DFT results

Ga1 In3 Sb4 (P-43m); r2SCAN+rVV10; formation enthalpy -0.2 eV atom⁻¹
Nb2In7N (P-3m1); r2SCAN meta-GGA; formation enthalpy -0.3 eV atom⁻¹